According to DFT-r2SCAN, an O atom (bonded to 4 Zn; 3.99 Å from the defect) at interstitial H (charge -1; as a hydroxyl; nearest metals Zn at 2.4 Å, Zn at 2.6 Å, Zn at 2.7 Å, Zn at 2.9 Å and Zn at 3.0 Å) in amorphous In-Zn-O with In:Zn = 1:5 (remark: such values missed their lab check; a learned potential made the glass; it may ionize in a larger cell; metals trap two of the electrons, and in HSE06 such forms are almost never as stable as charge +1) has a ¹⁷O NMR quadrupolar coupling parameter C_Q of -1.86 MHz and an asymmetry parameter of the nuclear quadrupole interaction of 0.76. At the DFT-r2SCAN level, an O atom (bonded to 2 In and 1 Zn at 2.04 to 2.12 Å) in amorphous In-Zn oxide (In:Zn = 2:1) (defect-free, quenched sample 4) (remark: such values missed their lab check; a learned potential made the glass; the sign means little, as η is near 1) shows a ¹⁷O NMR quadrupolar coupling parameter C_Q of 5.02 MHz and an asymmetry parameter of the nuclear quadrupole interaction of 0.92. According to DFT-r2SCAN, an O atom (bonded to 1 Ga and 2 Zn; 2.93 Å from the defect) at an O vacancy holding one H (charge +1; as H on metal; the missing O was bonded to 2 Ga and 1 Zn; nearest metals Zn at 1.9 Å, Ga at 2.0 Å, Ga at 3.1 Å, Zn at 3.3 Å and Zn at 3.5 Å) in amorphous Ga-Zn-O with Ga:Zn = 1:1 (remark: such values missed their lab check; a learned potential made the glass) has a ¹⁷O NMR quadrupolar coupling parameter C_Q of 5.54 MHz and an asymmetry parameter of the nuclear quadrupole interaction of 0.19. According to DFT-r2SCAN, an O atom (bonded to 2 In and 1 Ga; to 2 In and 2 Ga without the defect; 1.67 Å from the defect) at interstitial H (charge -1; as a hydroxyl; nearest metals Ga at 2.4 Å, In at 2.5 Å, In at 2.6 Å, In at 2.6 Å and In at 2.9 Å) in amorphous In-Ga-O with In:Ga = 2:1 (remark: such values missed their lab check; a learned potential made the glass; it may ionize in a larger cell; metals trap two of the electrons, and in HSE06 such forms are almost never as stable as charge +1) has a ¹⁷O NMR quadrupolar coupling parameter C_Q of 3.11 MHz and an asymmetry parameter of the nuclear quadrupole interaction of 0.72. At the HSE06 on r2SCAN geometries level, an O atom (bonded to 1 In and 2 Zn; 2.86 Å from the defect) at interstitial H (charge -1; as H on metal; nearest metals Zn at 1.7 Å, In at 1.8 Å, Zn at 2.7 Å, Zn at 2.8 Å and Zn at 3.0 Å) in a-InGaZnO (In:Ga:Zn = 2:1:3) (remark: such values missed their lab check; a learned potential made the glass; usually not the lowest form at this charge; includes a lasting rearrangement of the glass) shows a ¹⁷O NMR quadrupolar coupling parameter C_Q of 3.85 MHz. According to HSE06 on r2SCAN geometries, an O atom (bonded to 2 In and 2 Zn; 3.95 Å from the defect) at an O vacancy holding one H (charge -1; as H on metal; the missing O was bonded to 2 In and 2 Zn; nearest metals Zn at 1.7 Å, Zn at 2.0 Å, In at 2.1 Å, In at 2.1 Å and In at 3.1 Å) in a-InGaZnO (In:Ga:Zn = 1:1:2) (remark: such values missed their lab check; a learned potential made the glass; it may ionize in a larger cell; metals trap two of the electrons, and in HSE06 such forms are almost never as stable as charge +1; the sign means little, as η is near 1) has a ¹⁷O NMR quadrupolar coupling parameter C_Q of 2.63 MHz. According to HSE06 on r2SCAN geometries, an O atom (bonded to 3 Ga; 3.58 Å from the defect) at an O vacancy holding one H (charge +1; as H on metal; the missing O was bonded to 3 Ga; nearest metals Ga at 1.9 Å, Ga at 2.2 Å, Ga at 2.5 Å, Ga at 3.4 Å and Ga at 3.4 Å) in amorphous In-Ga-O with In:Ga = 1:5 (remark: such values missed their lab check; a learned potential made the glass; includes a lasting rearrangement of the glass) has a ¹⁷O NMR quadrupolar coupling parameter C_Q of 4.54 MHz. According to DFT-r2SCAN, an O atom (bonded to 2 In, 1 Ga and 1 Zn; to 1 In, 1 Ga and 1 Zn without the defect; 2.86 Å from the defect) at interstitial H (charge -1; as a hydroxyl; nearest metals Zn at 2.3 Å, Zn at 2.4 Å, Zn at 2.6 Å, Ga at 2.8 Å and Ga at 3.5 Å) in amorphous In-Ga-Zn oxide (In:Ga:Zn = 1:2:1) (remark: such values missed their lab check; a learned potential made the glass; metals trap two of the electrons, and in HSE06 such forms are almost never as stable as charge +1; includes a lasting rearrangement of the glass) has a ¹⁷O NMR quadrupolar coupling parameter C_Q of 3.37 MHz and an asymmetry parameter of the nuclear quadrupole interaction of 0.34.